Simulation summary

1. GaAlSb2 (I-42d): GW (G0W0 from r²SCAN) calculated band gap 1.55 eV
2. monoclinic Rb3Na2AgF9 (C2/m): HSE06 calculated band gap 0.19 eV